Simulation summary

Formula  Space group  Functional  Remark  Calculated optical energy gap from BSE on top of G0W0 [eV]  Lowest direct excitonic transition energy from G₀W₀ and the Bethe–Salpeter equation [eV]
Y7As3Se6  C2/m, monoclinic  G0W0 with the Wannier-Mott model (from r2SCAN)  with the binding by the Wannier-Mott model  0.91  0.94
CdGa2SiP4  I-42m, tetragonal  G0W0 with the Wannier-Mott model (from r2SCAN)  with the binding by the Wannier-Mott model  2.25  2.26